UIr3 (Pm-3m) by DFT (PBEsol) → DOS within ~0.2 eV of E_F 0.950 states/eV per atom, ⟨v_F⟩ 2.629 10⁵ m/s
Pd2NiF8 (C2/m), (100) surface, 8.9 Å film by HISS (remark: not the ground state; doubtful) → net spin moment 0.18 Bohr magnetons per atom
Pt₃Cu₂ (R3̄m), (101̄1)-oriented surface, 9.4 Å film by N12 → calculated bandgap energy 0.00 eV
GeSb₂Te₄ (R3m), substitutional Ru impurity at the Sb site (site 2 of 2), 1 in 8 by MGGAC (remark: doubtful) → M_tot per cell 0.338 Bohr magnetons, maximum site-projected spin moment 0.058 Bohr magnetons
Na₂GeSe₃ (P2₁/c), substitutional Br impurity at the Se site (site 2 of 3), 1 in 24 by DFT (r2SCAN) → M_tot per cell 1 Bohr magnetons, maximum site-projected spin moment 0.222 Bohr magnetons
Al₅As₃Sb₂ (Cm), (010)-oriented surface, 6.2 Å film by DFT (r2SCAN) → ionisation energy 5.40 eV
beta-NaS (P6₃/mmc) by hybrid DFT (HSE06) → effective mass of electrons 0.53 mₑ
Hg2Zn3Te5 (Cm), (010) surface, 4.4 Å film by DFT (PBEsol) → E_vac − E_CBM 3.45 eV
TeAsCl (Cmc2₁) by HSE06+D3 → cell volume per atom 26.9 A^3/atom
TlSe-type InGaTe₂, (100)-oriented surface, 12.4 Å film by DFT (PBEsol) → E_vac − E_CBM 4.72 eV
PbZn₃S₄ (P4̄3m), substitutional B impurity at the Zn site, 1 in 12 by MACE-MPA-0 (machine-learned potential) → substitutional energy 2.30 eV
Nb₅Ru₃ (P4/mmm) by mBEEF → DOS within ~0.4 eV of E_F 1.071 states/eV per atom
RhPt (P4/nmm), (101)-oriented surface, 10.2 Å film by DFT (r2SCAN) → average nearest-neighbor distance 2.636 Å, separation of the film's two opposite outermost atomic planes 9.405 Å, shortest interatomic distance 2.590 Å
NiAs-type AlAs (P6₃/mmc), substitutional Mn impurity at the Al site, 1 in 18 by DFT (PBEsol) (remark: doubtful) → DOS within ~0.4 eV of E_F 0.238 states/eV per atom
InGa₄P₃As₂ (Imm2) by DFT (PBEsol) → harmonic mean of the directional hole effective masses 0.139 mₑ
MgPtCuIn (F4̄3m), substitutional Ni impurity at the Cu site, 1 in 8 by DFT (PBEsol) → substitutional energy -0.08 eV
Hf₅Zr₂C₃N₄ (Cm), substitutional Sn impurity at the Zr site (next to 3 C and 3 N), 1 in 6 by DFT (r2SCAN) → substitutional energy 6.16 eV
TaNb₂Si₂ (P4/mbm), (100)-oriented surface, 13.4 Å film by rev-vdW-DF2 (remark: doubtful: it includes the strain energy of another functional's geometry) → specific surface energy 2.68 J m-2
CaCu₂Ge (P6₃/mmc) by DFT-LDA → DOS within ~0.2 eV of E_F 0.382 states/eV per atom
Ti₂CrIr (P4/mmm), neutral antisite Ir on the Ti sublattice, 32-atom cell, from the pure elements by DFT (PBEsol) → ΔE_f 0.99 eV
LaPt₆Ge₃Si (P6̄m2), substitutional Al impurity at the Pt site (11-fold site), 1 in 18 by DFT (r2SCAN) → lattice parameter a 7.198 Å, unit cell dimension c 4.100 Å, average nearest-neighbor distance at the 11-coordinate dopant site 2.786 Å, relative change in volume per atom 1.659 %
ZrNb₂Si₂C₅ (P3m1) by DFT (PBEsol) → DOS within ~0.4 eV of E_F 0.299 states/eV per atom
CrGa₄ (Im3̄m), neutral Cr vacancy defect, 25-atom cell, Ga-rich by PET-OMat-S (machine-learned potential) → ΔE_f 2.12 eV
Pt₅Sn (Cmmm), (010)-oriented surface, 11.9 Å film by DFT (r2SCAN) → DOS within ~0.2 eV of E_F 0.780 states/eV per atom
YSi (Cmcm) by HISS+SOC → cell volume per atom 21.6 A^3/atom
HfZr₅N₅ (P1̄), substitutional Sn impurity at the Zr site (site 3 of 3), 1 in 15 by DFT (PBEsol) → DOS within ~0.4 eV of E_F 0.383 states/eV per atom
BaMgO₂ (Pnma), (010)-oriented surface, 5.2 Å film by DFT-LDA → E_vac − E_CBM 1.56 eV
Pt3Pd2Ga (C2/m), (010) surface, 12.5 Å film by DFT (r2SCAN) → average nearest-neighbor distance 2.651 Å, separation of the film's two opposite outermost atomic planes 11.39 Å, shortest interatomic distance 2.598 Å
Bi₂Sb₄SeTe₈ (C2/m) by SevenNet-0+D3(BJ) (machine-learned potential) → frequency of the lowest Γ-point optical mode (negative values denote imaginary frequencies) 30.21 1/cm
NbPt3 (P21/m) by hybrid DFT (HSE06) → DOS within ~0.4 eV of E_F 0.323 states/eV per atom
Ti3SiC (Cmcm), Mo substituting for Ti (14-fold site), 1 in 18 by DFT (r2SCAN) (remark: doubtful: it includes the strain energy of another functional's geometry) → substitutional energy 0.59 eV
Mg₂LaAs₂ (P3̄m1) by PET-MAD-S 1.6 (machine-learned potential) → second-order elastic constant C44 43.16 GPa, Poisson's ratio (Hill) 0.257, v_L (polycrystal) 4.809 km/s, transverse acoustic velocity v_T in polycrystalline form 2.751 km/s, Debye temperature derived from elastic moduli 314.6 K